DFT results

| Crystal | Space group | Case | Method | Remark | Result |
|---|---|---|---|---|---|
| InP | F-43m | in tension along [210], other stresses relaxed | r²SCAN | - | lowest phonon frequency (over a small supercell's wavevectors without the translations, negative if imaginary, at 22.5% tensile strain) 1.47 THz |
| gaseous GaH2(OSiMe3) | - | name: dihydrido(trimethylsiloxo)gallium | ωB97M-V//ωB97X-D3(BJ) | - | change in the cation's energy on relaxing from the neutral's geometry -0.92 eV |
| second intermediate in the aqueous cleavage of the Si-Si bond of Si(OH)3-SiH3 (a cluster model of silicon) by HF2⁻ with NH4⁺ | - | 3 further explicit waters, etchant at 1 mol/L, its parts already together, associative path; at this point: with the bond broken and a new group on the center | ωB97M-V/SMD//B3LYP-D4 | - | intrinsic atomic orbital charge on the central Si 1.99 e; intrinsic atomic orbital charge on the leaving Si -0.22 e; Si-F Wiberg bond order (new bond) 0.62 |
| gas-phase reaction [CuI]2 → 2 CuI | - | - | a collision-limit estimate on r²SCAN-D4//PBE0-D3(BJ) | not checked against measurements | log10 of an upper bound on the high-pressure rate constant in s⁻¹ (200 °C) -10.3; log10 of an upper bound on the high-pressure rate constant in s⁻¹ (300 °C) -5.6; log10 of an upper bound on the high-pressure rate constant in s⁻¹ (400 °C) -2.2 |
| amorphous SiO2 surface with an OH density of 4.1 nm⁻² | - | tricarbonyl(trimethylenemethane)ruthenium adsorbed on a full inhibitor layer of 1,2,4-triazole (bound by triazole + OH* → C2H2N3* + H2O; 3.4 per nm²), less one molecule per cell,, supercell area 1.45 nm², p_gas = 10 Pa | transition-state theory on optB88-vdW//r²SCAN+rVV10 | not checked against measurements; one patch of a glass that a learned potential made; the slab has a lower form; with estimated vibrations | log10 of the equilibrium fractional coverage by the intact molecule, ignoring reactions (250 °C) -6.3 |
| amorphous-phase Ga2O3 | - | O atom (bonded to 3 Ga; to 4 Ga without the defect; 3.00 Å from the defect) at an O vacancy (charge +2; the missing O was bonded to 2 Ga; nearest metals Ga at 2.4 Å, Ga at 2.7 Å, Ga at 3.0 Å, Ga at 3.3 Å and Ga at 3.5 Å) | r²SCAN | not checked against measurements; a learned potential made the glass; without the cell's charged background, about 0.2 eV higher per unit of positive charge; with the core hole its sign may differ | initial-state O 1s binding-energy shift (relative to its element's mean in the defect-free film) 1.05 eV; initial-state O 1s binding-energy shift (relative to the same atom without the defect) 0.36 eV |
| vitreous GeS2 | - | reaction S-S + HF → S-F + H-S of one molecule with one S-S bond, at one 2.06 Å bond picked for a low transition state, with the attacked S bonded to 2 S, and the leaving S to 1 S and 1 Ge at an angle of 96° to the bond | rev-vdW-DF2 on r²SCAN+rVV10 geometries | not checked against measurements; a learned potential made the glass | energy of the molecule beside the bond before it reacts (relative to the free gas and the empty glass) -0.29 eV |
| vacuum-separated ZrO2 (011) slab containing 8 cation layers and constructed from the monoclinic structure (space group P21/c) | - | εxx = εyy = -3%, clean slab | HSE06 on r²SCAN+rVV10 geometries | not checked against measurements; the k-mesh can miss a band edge | electron affinity (from the bulk band edge, mean of both faces) 2.74 eV |